Simulation summary

V$_{9}$Mo$_{2}$ in No. 12, vanadium-site zirconium ($\mathrm{Zr_{V}}$) (site 3 of 5), x_Zr = 3.7% by hybrid DFT (HSE06) → density of states within about 0.4 eV of the Fermi level 0.917 states/eV per atom
Hf$_{2}$S$_{3}$, (010) film, thickness ≈ 11 Å, Se substituted for the outermost S by vdW-DF3-opt2 → work function 4.33 eV
V$_{5}$Ru$_{6}$Zn in No. 65 by HISS → density of states within about 0.4 eV of the Fermi level 0.692 states/eV per atom
In$_{2}$GaBP$_{4}$ in No. 25 by r2SCAN+D3(BJ) (remark: doubtful: it includes the strain energy of another functional's geometry) → energy of mixing from Ga3BP4 and In3BP4 in the Pmm2 structure 38.23 meV/atom
Ag$_{3}$Cu$_{2}$ in No. 123 by PET-OMat-S (machine-learned potential) → elastic constant C44 46.81 GPa, Poisson's ratio (Hill average) 0.390, longitudinal speed of sound in a polycrystal 3.721 km/s, transverse speed of sound in a polycrystal 1.581 km/s, elastic Debye temperature 213.8 K
PdSe2, (11-20) film, about 8 Å thick by SOGGA → density of states within about 0.2 eV of the Fermi level 0.481 states/eV per atom
W$_{2}$V$_{2}$S$_{7}$Se in No. 1 by SOGGA11 → density of states within about 0.4 eV of the Fermi level 0.336 states/eV per atom, spin polarisation near the Fermi level -18.03 %, largest spin moment on one atom 0.703 μB
Ca$_{2}$MgCu$_{2}$ in No. 164, neutral interstitial nitrogen atom ($\mathrm{N_{i}}$), cell size N$_{atoms}$ = 30 by optB88-vdW → density of states within about 0.4 eV of the Fermi level 0.566 states/eV per atom
IrSn in P-3m1, Cd substituting for Sn, 1 in 18 by r2SCAN+SOC → density of states within about 0.4 eV of the Fermi level 0.453 states/eV per atom
In4Al3P6As in R3m, neutral In vacancy (site 2 of 4), 42-atom cell by DFT (r2SCAN) (remark: doubtful) → net spin moment of the cell 0.250 μB, largest spin moment on one atom 0.090 μB
V2AuS4 in Imm2 by PET-OMAD-S (machine-learned potential) → formation energy -0.87 eV per atom
Sb$_{6}$SSe$_{3}$Te$_{5}$ in No. 8, sheet, 1-layer by HSE06+D3 → theoretical smallest direct gap 1.260 eV
K$_{2}$Na$_{2}$ThO$_{4}$ in No. 12, (001) slab, 14.2 Å thick layer by DFT (r2SCAN) → surface energy 0.33 J/m²
Fe$_{5}$Ir$_{4}$ in No. 139 by optPBE-vdW → density of states within about 0.2 eV of the Fermi level 1.366 states/eV per atom, spin polarisation near the Fermi level -5.88 %, largest spin moment on one atom 2.448 μB
Ta$_{4}$In in No. 12, (100) slab, 13.5 Å thick layer by r2SCAN+SOC (remark: doubtful: it includes the strain energy of another functional's geometry) → surface energy 3.44 J/m²
Ca2ScPd3As4 in P-4m2, Zr substituting for Sc, 1 in 4 by DFT-PBEsol → density of states within about 0.4 eV of the Fermi level 0.364 states/eV per atom
La$_{2}$PtGa in No. 11 by OFR2 → density of states within about 0.2 eV of the Fermi level 0.895 states/eV per atom
V$_{2}$FeGa in No. 40, neutral iron on the vanadium site ($\mathrm{Fe_{V}}$) (site 1 of 2), relative to the pure elements, supercell of 32 atoms by DFT (r2SCAN) → formation energy 0.95 eV
Fe$_{2}$Rh$_{6}$B in No. 225, boron-site gallium (GaB), site fraction 1/4 by DFT (r2SCAN) → density of states within about 0.4 eV of the Fermi level 0.739 states/eV per atom, spin polarisation near the Fermi level 8.20 %, net spin moment of the cell 37.16 μB, largest spin moment on one atom 3.589 μB
LaCu$_{2}$BiO$_{2}$Se$_{2}$ in No. 99, selenium-site sulfur (SSe) (site 2 of 2), site fraction 1/8 by B3LYP → theoretical widest gap near the Fermi level 1.214 eV, theoretical gap between filled and empty levels 1.214 eV
gasparite-(La) (LaAsO$_{4}$), neutral arsenic vacancy defect (VAs), relative to the pure elements, supercell of 24 atoms by r2SCAN+D3(BJ)-ATM (remark: doubtful: it includes the strain energy of another functional's geometry) → formation energy 8.07 eV
HfZr2S6 in P-31m, sheet, 1 layer by HSE06+D3 → mean distance to the nearest neighbour 2.541 Å, height between the outermost atoms 2.874 Å, lattice constant a 6.324 Å
Sr$_{3}$Ta$_{2}$TiO$_{9}$ in No. 164, neutral strontium vacancy defect (VSr) (site 2 of 2), relative to the pure elements, supercell of 30 atoms by TM (remark: doubtful: it includes the strain energy of another functional's geometry) → formation energy 2.54 eV
Rh2AsBi in P21/c, neutral As-on-Bi antisite, 32-atom cell by hybrid DFT (HSE06) → density of states within about 0.4 eV of the Fermi level 0.421 states/eV per atom
tetragonal Cs3MnH5 in I4/mcm, No. 140 by mBEEF → largest spin moment on one atom 4.345 μB
AlGaN$_{2}$ in No. 156, (11-20) slab, 6.3 Å thick layer by HSE06@PBE → theoretical band gap 3.51 eV
SrCo$_{2}$Ga$_{3}$ in No. 63, cobalt-site nickel (NiCo), site fraction 1/8 by SCAN+rVV10 → density of states within about 0.4 eV of the Fermi level 0.639 states/eV per atom
PtAg3, (11-20) film, about 8 Å thick ({110} on the underlying cubic axes), with Au for the outermost Ag by hybrid DFT (HSE06) (remark: doubtful) → density of states within about 0.2 eV of the Fermi level 0.267 states/eV per atom
MgPt3 in Pm-3m, (111) surface, 11.3 Å film by DFT-PBEsol → density of states within about 0.2 eV of the Fermi level 0.894 states/eV per atom
Lu$_{2}$Te$_{3}$ in No. 70, (001) slab, 12.6 Å thick layer by DFT-PBEsol → ionization energy 4.93 eV
CrCo$_{2}$ in No. 63 by PBEsol+DMFT → largest lasting moment of a d shell in the paramagnet 0.223 μB, largest instantaneous moment of a d shell 2.026 μB, mass enhancement of the quasiparticles 1.462
SnAu$_{2}$F$_{8}$ in No. 2, sheet, thickness of 2 layers by HSE06+D3(BJ) → electron affinity 6.94 eV